Computed values

crystal & space group & theory & V/N [Å3/atom] \\
\hline
AlInSSe₂ & Cc, #9 & r2SCAN+rVV10 & 25.1 \\
ScAl3O6 & Ia-3 & r2SCAN & 9.5 \\
Ca₂MoNiO₆ & P2₁/c, #14 & r2SCAN & 11.3 \\
Cr₂ScSi₂ & I4/mmm, #139 & r2SCAN & 15.7 \\
CdPt₄Th₅ & P4/m, #83 & r2SCAN & 25.0 \\
BrCrSe & Pmmn, #59 & r2SCAN+rVV10 & 23.6 \\
CuAl2SbO6 & P-1 & r2SCAN+rVV10 & 10.0 \\
FeInO₄Zn & P4/mmm, #123 & r2SCAN+U & 14.1 \\
Mn3RuGaSb5 & P63mc & r2SCAN+rVV10 & 22.6 \\
Co₅La₄Ru & C2/m, #12 & PBEsol & 18.6 \\
Cs6O(NO3)(N3)3 & R-3c & r2SCAN+rVV10 & 22.5 \\
K₈Nb₄O₂₄Os₃Ta & P4/mmm, #123 & r2SCAN & 12.4 \\
Pt₂Se & R3̄m, #166 & r2SCAN+rVV10 & 19.1 \\
AgLaO₄Ru & Pmc2₁, #26 & r2SCAN & 14.3 \\
CrGaMoTe₄ & C2/m, #12 & r2SCAN+rVV10 & 26.2 \\
Cu₂FeMnO₁₀Y₄ & Pm, #6 & r2SCAN+U & 13.8 \\
KNdO₆Tc₂ & R32, #155 & r2SCAN & 12.2 \\
Rb4Ti2NH2OF15 & P1 & r2SCAN & 15.2 \\
AsCo₅O₈ & C2/m, #12 & r2SCAN+U & 10.5 \\
F₃Pb₂ & Pmc2₁, #26 & r2SCAN+rVV10 & 17.4 \\
InN₃W & R3m, #160 & r2SCAN & 12.4 \\
Ba₂CuTaTe₅ & P1̄, #2 & r2SCAN & 37.8 \\
B₂HfIn₃Ir₁₂ & P4̄m2, #115 & r2SCAN & 14.6 \\
H₈Mg₂RuSr & P3̄m1, #164 & r2SCAN & 10.2 \\
GaMo₃O₆ & R3̄, #148 & r2SCAN & 12.1 \\
Co₂FeHf₃N & Fd3̄m, #227 & r2SCAN & 14.1 \\
As₄Ca₃Ga₃ & P2₁/m, #11 & r2SCAN & 23.2 \\
C₂O₅Rh & P2₁/c, #14 & r2SCAN+rVV10 & 12.8 \\
MnFe2Pd & I-4m2 & r2SCAN & 13.4 \\
NbOF & Pnma & r2SCAN & 12.6 \\
CO₄Si & C2, #5 & r2SCAN+rVV10 & 13.8 \\
Cu₂MnS₈V₃ & R3m, #160 & r2SCAN+rVV10 & 16.9 \\